Calculated properties

Task: estimate the LDA result for monoclinic Ga₂Al₃BAs₆ in Cm.
Answer: calculated largest eigenvalue gap in the neighborhood of the Fermi level 0.541 eV and calculated E_LUMO − E_HOMO 0.541 eV

Q: What does HSE give for a thin (110)-oriented layer of Ta₄Nb₄Mo (about 14 Å thick (on the ordered crystal's own axes))?
A: The work function is 4.8 eV.

Task: estimate the GGA-PBEsol result for an Ag atom occupying a Cd lattice site (AgCd) (site 4 of 4) in trigonal Cd₄Zn₂Se₃Te₃ in P3m1 (1 in 12).
Answer: calculated largest eigenvalue gap in the neighborhood of the Fermi level 0.366 eV and calculated E_LUMO − E_HOMO 0.000 eV

Q: What does GGA-PBEsol give for monoclinic CuZrF₆ (copper(II) hexafluorozirconate) in C2/m?
A: The total magnetic moment per atom is 0.1 μ_B/atom.

Q: What does r²SCAN give for orthorhombic ScZnVO₄ in Imma?
A: The lattice parameter along the a axis is 5.875 angstrom, the lattice parameter b is 6.152 angstrom and the cell parameter along the c axis is 8.624 angstrom.

Task: estimate the r²SCAN result for rhombohedral Ba₂PI in R-3m (remark: doubtful).
Answer: hole effective mass mh* harmonically averaged over directions 1.834 mₑ

Task: estimate the GGA-PBEsol result for monoclinic Co₂Ni₈Zn in C2/m.
Answer: density of states within about 0.4 eV of the Fermi energy 1.198 states/eV per atom, spin polarization near EF -59.81 % and largest local spin magnetic moment μ_spin 1.746 μ_B

Q: What does r²SCAN+D3(BJ) give for Sb substituting for Se (site 4 of 5) in Hf4S2Se5Te in Pm (1 in 20) (remark: doubtful)?
A: The substitutional energy is 2.9 eV.

Q: What does GGA-PBEsol give for monoclinic Zn₃SSe₂ in Cc?
A: The average volume per atom is 21 A^3/atom.

Q: What does optB88-vdW give for a Cl atom occupying a S lattice site (ClS) in rhombohedral LaSAt in R-3m (1 in 8)?
A: The net spin magnetic moment per cell is 0.999 μ_B and the largest local spin magnetic moment μ_spin is 0.084 μ_B.

Task: estimate the GGA-PBEsol result for a neutral Bi monovacancy (VBi) in monoclinic AuBiO₂ in C2/m (32-atom cell, from the pure elements).
Answer: E_f 3.9 eV

Task: estimate the GGA-PBEsol result for rhombohedral CdBiO₃ in R3.
Answer: bulk modulus B0 112 GPa

Q: What does HSE give for the (010) surface of In2B2As3Sb in Cm (3.7 Å film)?
A: The IP is 5.3 eV.

Task: estimate the r²SCAN+D3(BJ)-ATM result for tetragonal WIr₅Al₄ in P4/mmm.
Answer: average volume per atom 14 A^3/atom

Q: What does TM give for TaRh in P2/m?
A: The density of states within about 0.2 eV of the Fermi energy is 0.943 states/eV per atom.

Q: What does r²SCAN give for a (11-20) slab of rhombohedral SrIr₂CuGa₄ in R-3m (8.5 Å film) (remark: doubtful)?
A: The density of states within about 0.2 eV of the Fermi energy is 0.358 states/eV per atom.

Q: What does GGA-PBEsol give for Ni substituting for Zn in ZnTe in P6422 (1 in 12) (remark: doubtful: the moment doesn't fit the electron count, so bands are partly filled on this k-mesh)?
A: The net spin magnetic moment per cell is 0.852 μ_B and the largest local spin magnetic moment μ_spin is 0.522 μ_B.

Q: What does HSE give for orthorhombic Ca₂MnO₄ (dicalcium manganate) in Pbam?
A: The lattice parameter along the a axis is 5.663 angstrom, the lattice parameter b is 9.337 angstrom, the cell parameter along the c axis is 3.093 angstrom, the mass per unit volume is 4.043 g/cm^3, the average nearest-neighbor distance ⟨dNN⟩ is 2.019 angstrom and the minimum atomic pair distance r_min is 1.861 angstrom.
Experimentally, Ca2MnO4 (K2NiF4 type, I4/mmm) has a density of 4.067 g/cm³ (powder, 298 K, from measured lattice constants, X-ray density).

Q: What does PET-OMAD-S (machine-learned potential) give for Cd2Zn2Se3Te in C2?
A: The bulk modulus B0 is 53 GPa.

Task: estimate the HSEsol result for a (0 0 1) slab of orthorhombic KSmF₄ in Pnma (7.7 Å film).
Answer: largest local spin magnetic moment μ_spin 4.892 μ_B

Q: What does r²SCAN give for a neutral native N interstitial (Nᵢ) in trigonal HfTa₃Nb₂N₆ in P3m1 (48-atom cell)?
A: The density of states within about 0.4 eV of the Fermi energy is 0.213 states/eV per atom.

Q: What does GGA-PBEsol give for Zn substituting for Al (next to 7 Al, 6 Fe and 1 La) in LaFe5Al7 in C2 (1 in 14)?
A: The lattice parameter along the a axis is 9.993 angstrom, the lattice parameter b is 8.651 angstrom, the cell parameter along the c axis is 4.984 angstrom, the mean dopant–neighbour distance over the 14 closest atoms is 2.820 angstrom and the ΔV/V (per-atom volumes) is -0.149 %.

Q: What does PET-MAD-S 1.6 (machine-learned potential) give for a neutral Sr vacancy (site 2 of 2) in SrAs in P-6m2 (32-atom cell, As-rich)?
A: The E_f is 1.7 eV.

Task: estimate the HSE result for ZrNi2Si in P63/mmc (remark: doubtful: it includes the strain energy of another functional's geometry).
Answer: enthalpy of formation -0.8 eV atom⁻¹